Computed values

[HSE06 on r²SCAN+rVV10 geometries] polar orthorhombic (Pca21) Hf0.5Zr0.5O2 with Mg on 3.12% of the cation sites and compensating vacancies on 1.56% of the O sites, Zr16Hf15MgO63 SQS (one configuration), (001) film strained biaxially by +2%, collective polarization reversal with role reversal of polar and spacer layers: computed energy gap (at the transition state) = 5.26 eV
[binary-encounter-Bethe (BEB) theory on Hartree-Fock orbitals with an ωB97M-V threshold] gaseous ZnCl(OH), name: chloro(hydroxo)zinc (remark: not checked against measurements): total ionisation cross section σ_ion for 100 eV electrons = 7.56 Å², total ionisation cross section σ_ion for 200 eV electrons = 6.41 Å², total ionisation cross section σ_ion for 500 eV electrons = 4.10 Å², total ionisation cross section σ_ion for 1000 eV electrons = 2.61 Å²
[PBEsol ΔSCF on r²SCAN geometries] rutile GeO2, As–N complex (As_Ge–N_O), charge 0, atom: N with 1 As at 1.78 Å and 2 Ge at 1.85 to 1.86 Å, part of the defect (remark: such values missed their lab check): N 1s BE shift referenced to the nitrogen-on-oxygen defect with charge -1 = 0.92 eV
[RPBE//r²SCAN+rVV10] α-Al2O3(0001) (initially bare) at a coverage of 5.1 HF/nm², removal of one surface atom as H2O(g), surface unit cell of 1.37 nm² (remark: not checked against measurements; a rebuilt layer, which a real surface needn't reach; an upper bound): E_removal (easiest site found, any ligands from the surface) = 1.62 eV
[RPBE on rescaled rev-vdW-DF2 geometries] single P-for-Ni substitution 3.3 Å under the mixed Ni–Si termination of NiSi(010), axis convention b < a < c (remark: the same calculation in rev-vdW-DF2 missed its lab check on pure metals): energy to replace one nickel atom with phosphorus, referred to gaseous PH3 less 3/2 H2 and to ferromagnetic solid nickel = 2.84 eV, E_segr from a like site at 5.0 Å depth to this site (negative if exothermic) = -0.15 eV
[scalar-relativistic ωB97M-V] free pair of neutral selenium and palladium atoms, lowest state found, referenced to the free atoms (remark: not checked against measurements; the basis may hold a barely bound electron too tightly): two-body interaction energy at 0.35 Å separation = 6431.4 eV
[RPBE//rev-vdW-DF2] the reaction CH3OH* → CH3O* + H* on Mo(110) (remark: not checked against measurements): energy of reaction with all species adsorbed separately = -1.29 eV
[DFT-r2SCAN] oxygen vacancy in amorphous mixed In–Zn oxide, metal ratio In:Zn = 5:1, 174-atom supercell, sample 6, EF at the CBM, referenced to ½O2 (remark: a learned potential made the glass; not checked against measurements): defect formation energy at the lowest-energy site, q = +2 = 1.31 eV, defect formation energy at the lowest-energy site, q = 0 = 2.97 eV